Simulation summary

According to HSE06, tetragonal Y<sub>2</sub>Re<sub>3</sub>NiSi<sub>4</sub> (P-4m2) has a volume of 16.4 Å³/atom.

At the r2SCAN level, the (1 0 0) surface of orthorhombic Mg<sub>3</sub>Ag<sub>3</sub>Zn<sub>2</sub> (Immm) (8.3 Å film) shows a work function of 3.67 eV.

According to r2SCAN, a neutral vacancy on the Mg sublattice (VMg) in a sheet of MgSn<sub>3</sub>O<sub>4</sub> (32-atom cell) (remark: doubtful) has an ionization potential of 5.45 eV.

At the optB88-vdW level, orthorhombic Hf<sub>2</sub>TiSiGe (Pmc2<sub>1</sub>) shows a density of states within about 0.4 eV of the Fermi level of 0.799 states/eV per atom and an energy of mixing from Hf2TiSi2 and Hf2TiGe2 in the P4/mbm structure of 2.809 meV/atom.

According to LDA, a nanosheet of monoclinic RhSbS<sub>3</sub> (P2<sub>1</sub>/m) (1 layer) has an ionization potential of 5.12 eV.

At the PBEsol level, Cu substituting for Pd (CuPd) in tetragonal TiPd (P4/mmm) (1 in 16) shows a substitution energy of 1.01 eV.

According to PBEsol, CsRbPdSe2 (C2/m) has a volume of 30.0 Å³/atom.

At the PET-MAD-S 1.6 (machine-learned potential) level, tetragonal BaPdCuSb<sub>2</sub> (P4/nmm) shows a volume of 24.1 Å³/atom.

At the PET-OMat-S (machine-learned potential) level, Nb substituting for Sn (NbSn) in cubic MnCo<sub>2</sub>Sn (Fm-3m) (1 in 8) shows a substitution energy of 0.09 eV.

According to optB88-vdW, a (10-10)-oriented film of Mg<sub>5</sub>Cu (about 9 Å thick ({11-20} on the underlying hexagonal axes), with Zn for the outermost Mg) has a work function of 3.74 eV.

According to LDA, mullite-type Bi<sub>2</sub>Al<sub>4</sub>O<sub>9</sub> (remark: doubtful: it includes the strain energy of another functional's geometry) has a formation energy of -2.83 eV/atom.

According to PBEsol, a neutral O vacancy in ZnMnAsO (P4mm) (32-atom cell, from the pure elements) has a formation energy of 3.33 eV.